amorphous In-Zn oxide (In:Zn = 1:2), Zn atom (bonded to 5 O at 1.95 to 2.45 Å), defect-free, quenched sample 6 / r2SCAN (remark: such values missed their lab check; a learned potential made the glass) / ⁶⁷Zn quadrupole coupling C_Q (eQV_zz/h): -22.3 MHz / EFG asymmetry parameter η: 0.28
amorphous indium gallium zinc oxide with an atomic ratio of In:Ga:Zn = 3:2:1, Zn atom (bonded to 5 O; 3.75 Å from the defect) at an O vacancy (charge 0; the missing O was bonded to 1 In, 1 Ga and 2 Zn; nearest metals Ga at 1.7 Å, Zn at 2.0 Å, In at 2.4 Å, Zn at 2.5 Å and Ga at 3.2 Å) / LAK on r2SCAN geometries (remark: such values missed their lab check; a learned potential made the glass) / ⁶⁷Zn quadrupole coupling C_Q (eQV_zz/h): -7.8 MHz
amorphous In-Ga-Zn oxide (In:Ga:Zn = 1:3:6), Zn atom (bonded to 4 O; 3.46 Å from the defect) at an O vacancy (charge 0; the missing O was bonded to 1 Ga and 3 Zn; nearest metals Zn at 1.5 Å, Ga at 1.6 Å, Zn at 2.0 Å, Zn at 2.7 Å and Zn at 3.5 Å) / r2SCAN (remark: such values missed their lab check; a learned potential made the glass) / ⁶⁷Zn quadrupole coupling C_Q (eQV_zz/h): 14.0 MHz / EFG asymmetry parameter η: 0.82
amorphous GaZnO_x (Ga/Zn = 2/1), Zn atom (bonded to 4 O; 3.67 Å from the defect) at an O vacancy (charge +2; the missing O was bonded to 2 Ga and 1 Zn; nearest metals Ga at 2.0 Å, Ga at 2.4 Å, Zn at 2.9 Å, Ga at 3.0 Å and Zn at 3.7 Å) / r2SCAN (remark: such values missed their lab check; a learned potential made the glass; includes a lasting rearrangement of the glass; the sign means little, as η is near 1) / ⁶⁷Zn quadrupole coupling C_Q (eQV_zz/h): 23.8 MHz / EFG asymmetry parameter η: 0.96
amorphous In-Ga-Zn oxide (In:Ga:Zn = 1:2:1), Zn atom (bonded to 4 O; to 5 O without the defect; 3.72 Å from the defect) at interstitial H (charge -1; as H on metal; nearest metals Zn at 1.7 Å, Ga at 1.9 Å, Zn at 2.4 Å, Ga at 2.5 Å and In at 3.4 Å) / HSE06 on r2SCAN geometries (remark: such values missed their lab check; a learned potential made the glass; usually not the lowest form at this charge) / ⁶⁷Zn quadrupole coupling C_Q (eQV_zz/h): -23.1 MHz
amorphous GaZnO_x (Ga/Zn = 1/2), Zn atom (bonded to 4 O; to 5 O without the defect; 2.87 Å from the defect) at interstitial H (charge -1; as H on metal; nearest metals Zn at 1.6 Å, Zn at 1.7 Å, Zn at 2.9 Å, Zn at 3.1 Å and Ga at 3.2 Å) / LAK on r2SCAN geometries (remark: such values missed their lab check; a learned potential made the glass; usually not the lowest form at this charge) / ⁶⁷Zn quadrupole coupling C_Q (eQV_zz/h): 9.8 MHz
amorphous indium gallium zinc oxide with an atomic ratio of In:Ga:Zn = 2:1:3, Zn atom (bonded to 5 O; 2.58 Å from the defect) at interstitial H (charge -1; as a hydroxyl; nearest metals In at 2.3 Å, In at 2.5 Å, Zn at 2.5 Å, Zn at 2.6 Å and Zn at 2.7 Å) / r2SCAN (remark: such values missed their lab check; a learned potential made the glass; metals trap two of the electrons, and in HSE06 such forms are almost never as stable as charge +1; the sign means little, as η is near 1) / ⁶⁷Zn quadrupole coupling C_Q (eQV_zz/h): 21.5 MHz / EFG asymmetry parameter η: 0.92
amorphous Ga-Zn oxide (Ga:Zn = 1:1), Zn atom (neighbours O at 2.07, 2.10, 2.10 and 2.27 Å; H at 1.66 Å; nearest metal Ga at 3.04 Å; 1.66 Å from the defect) at interstitial H (charge -1; as H on metal; nearest metals Zn at 1.7 Å, Zn at 1.7 Å, Ga at 3.1 Å, Ga at 3.2 Å and Ga at 3.4 Å) / HSE06 on r2SCAN geometries (remark: such values missed their lab check; a learned potential made the glass; usually not the lowest form at this charge) / ⁶⁷Zn quadrupole coupling C_Q (eQV_zz/h): -13.3 MHz / EFG asymmetry parameter η: 0.38
amorphous InGaZnO4 generated with a cooling rate of 3 K/ps, Zn atom (bonded to 5 O; to 4 O without the defect; 2.54 Å from the defect) at interstitial H (charge +1; as a hydroxyl; nearest metals Ga at 2.4 Å, Zn at 2.5 Å, In at 2.9 Å, Zn at 3.0 Å and Ga at 3.3 Å) / HSE06 on r2SCAN geometries (remark: such values missed their lab check; a learned potential made the glass) / ⁶⁷Zn quadrupole coupling C_Q (eQV_zz/h): -20.1 MHz
amorphous indium gallium zinc oxide with an atomic ratio of In:Ga:Zn = 2:3:1, Zn atom (bonded to 4 O; 2.33 Å from the defect) at interstitial H (charge -1; as a hydroxyl; nearest metals Zn at 2.3 Å, Ga at 2.5 Å, In at 2.7 Å, In at 3.0 Å and Ga at 3.1 Å) / r2SCAN (remark: such values missed their lab check; a learned potential made the glass; it may ionize in a larger cell; metals trap two of the electrons, and in HSE06 such forms are almost never as stable as charge +1; includes a lasting rearrangement of the glass) / ⁶⁷Zn quadrupole coupling C_Q (eQV_zz/h): 41.2 MHz / EFG asymmetry parameter η: 0.74
amorphous GaZnO_x (Ga/Zn = 1/5), Zn atom (bonded to 4 O; 3.26 Å from the defect) at interstitial H (charge -1; as a hydroxyl; nearest metals Ga at 2.4 Å, Zn at 2.4 Å, Zn at 2.8 Å, Zn at 3.0 Å and Zn at 3.1 Å) / HSE06 on r2SCAN geometries (remark: such values missed their lab check; a learned potential made the glass; metals trap two of the electrons, and in HSE06 such forms are almost never as stable as charge +1; includes a lasting rearrangement of the glass) / ⁶⁷Zn quadrupole coupling C_Q (eQV_zz/h): 20.7 MHz
amorphous indium gallium zinc oxide with an atomic ratio of In:Ga:Zn = 1:1:4, Zn atom (bonded to 4 O at 1.91 to 2.07 Å), pristine, quenched model 6 / HSE06 on r2SCAN geometries (remark: such values missed their lab check; a learned potential made the glass) / ⁶⁷Zn quadrupole coupling C_Q (eQV_zz/h): 21.7 MHz
amorphous indium gallium zinc oxide with an atomic ratio of In:Ga:Zn = 1:3:2, Zn atom (bonded to 4 O at 1.92 to 2.12 Å), pristine, quenched model 6 / r2SCAN (remark: such values missed their lab check; a learned potential made the glass) / ⁶⁷Zn quadrupole coupling C_Q (eQV_zz/h): 31.3 MHz / EFG asymmetry parameter η: 0.59
amorphous In-Zn oxide (In:Zn = 2:1), Zn atom (bonded to 4 O at 1.89 to 2.17 Å), defect-free, quenched sample 7 / r2SCAN (remark: such values missed their lab check; a learned potential made the glass; the sign means little, as η is near 1) / ⁶⁷Zn quadrupole coupling C_Q (eQV_zz/h): 27.6 MHz / EFG asymmetry parameter η: 0.96
amorphous In-Zn oxide (In:Zn = 1:5), Zn atom (bonded to 4 O at 1.88 to 2.09 Å), defect-free, quenched sample 5 / HSE06 on r2SCAN geometries (remark: such values missed their lab check; a learned potential made the glass) / ⁶⁷Zn quadrupole coupling C_Q (eQV_zz/h): -25.6 MHz
amorphous indium gallium zinc oxide with an atomic ratio of In:Ga:Zn = 5:1:3, Zn atom (bonded to 5 O; 3.63 Å from the defect) at an O vacancy (charge 0; the missing O was bonded to 1 In, 1 Ga and 1 Zn; nearest metals Ga at 1.4 Å, Zn at 1.6 Å, In at 2.1 Å, Zn at 3.3 Å and Zn at 3.4 Å) / LAK on r2SCAN geometries (remark: such values missed their lab check; a learned potential made the glass) / ⁶⁷Zn quadrupole coupling C_Q (eQV_zz/h): 22.8 MHz
amorphous InZnO_x (In/Zn = 1/1), Zn atom (bonded to 4 O; 2.72 Å from the defect) at an O vacancy with one H 3.6 Å away (charge -1; as H on metal; the missing O was bonded to 1 In and 3 Zn; the metals nearest to the vacant site are In at 2.0 Å, Zn at 2.1 Å, In at 2.4 Å, In at 2.6 Å and Zn at 3.1 Å) / r2SCAN (remark: such values missed their lab check; a learned potential made the glass; it may ionize in a larger cell; metals trap two of the electrons, and in HSE06 such forms are almost never as stable as charge +1) / ⁶⁷Zn quadrupole coupling C_Q (eQV_zz/h): 18.6 MHz / EFG asymmetry parameter η: 0.55
amorphous InZnO_x (In/Zn = 5/1), Zn atom (bonded to 4 O at 1.90 to 2.07 Å), pristine, quenched model 3 / HSE06 on r2SCAN geometries (remark: such values missed their lab check; a learned potential made the glass; the sign means little, as η is near 1) / ⁶⁷Zn quadrupole coupling C_Q (eQV_zz/h): -19.1 MHz
amorphous In-Ga-Zn oxide (In:Ga:Zn = 2:1:2), Zn atom (neighbours O at 1.85, 1.86 and 1.99 Å; nearest metal Zn at 2.86 Å; 1.99 Å from the defect) at an O vacancy (charge +2; the missing O was bonded to 3 In and 1 Zn; nearest metals Zn at 2.0 Å, In at 2.2 Å, In at 2.6 Å, Zn at 2.8 Å and In at 3.2 Å) / r2SCAN (remark: such values missed their lab check; a learned potential made the glass) / ⁶⁷Zn quadrupole coupling C_Q (eQV_zz/h): 52.2 MHz / EFG asymmetry parameter η: 0.60
amorphous indium gallium zinc oxide with an atomic ratio of In:Ga:Zn = 1:4:1, Zn atom (bonded to 5 O at 1.95 to 2.10 Å), pristine, quenched model 7 / HSE06 on r2SCAN geometries (remark: such values missed their lab check; a learned potential made the glass) / ⁶⁷Zn quadrupole coupling C_Q (eQV_zz/h): 14.8 MHz
amorphous In-Ga-Zn oxide (In:Ga:Zn = 4:2:3), Zn atom (bonded to 4 O; 3.12 Å from the defect) at interstitial H (charge +1; as a hydroxyl; nearest metals In at 2.6 Å, In at 2.7 Å, In at 2.8 Å, In at 2.9 Å and Ga at 3.1 Å) / HSE06 on r2SCAN geometries (remark: such values missed their lab check; a learned potential made the glass) / ⁶⁷Zn quadrupole coupling C_Q (eQV_zz/h): 27.9 MHz
amorphous InZnO_x (In/Zn = 1/3), Zn atom (bonded to 4 O; 2.87 Å from the defect) at interstitial H (charge +1; as a hydroxyl; nearest metals Zn at 2.2 Å, Zn at 2.5 Å, In at 2.7 Å, In at 2.8 Å and Zn at 2.8 Å) / r2SCAN (remark: such values missed their lab check; a learned potential made the glass) / ⁶⁷Zn quadrupole coupling C_Q (eQV_zz/h): -18.1 MHz / EFG asymmetry parameter η: 0.66
amorphous indium gallium zinc oxide with an atomic ratio of In:Ga:Zn = 10:1:1, Zn atom (bonded to 4 O; 3.76 Å from the defect) at an O vacancy holding one H (charge -1; as H on metal; the missing O was bonded to 4 In; nearest metals In at 2.0 Å, In at 2.4 Å, Zn at 2.6 Å, In at 2.8 Å and In at 2.8 Å) / LAK on r2SCAN geometries (remark: such values missed their lab check; a learned potential made the glass; it may ionize in a larger cell; metals trap two of the electrons, and in HSE06 such forms are almost never as stable as charge +1; includes a lasting rearrangement of the glass; the sign means little, as η is near 1) / ⁶⁷Zn quadrupole coupling C_Q (eQV_zz/h): 6.2 MHz
amorphous indium gallium zinc oxide with an atomic ratio of In:Ga:Zn = 5:1:6, Zn atom (bonded to 4 O; 3.23 Å from the defect) at interstitial H (charge -1; as H on metal; nearest metals Zn at 1.6 Å, In at 2.0 Å, Zn at 2.4 Å, Zn at 2.6 Å and Zn at 3.2 Å) / HSE06 on r2SCAN geometries (remark: such values missed their lab check; a learned potential made the glass; usually not the lowest form at this charge; includes a lasting rearrangement of the glass) / ⁶⁷Zn quadrupole coupling C_Q (eQV_zz/h): 22.6 MHz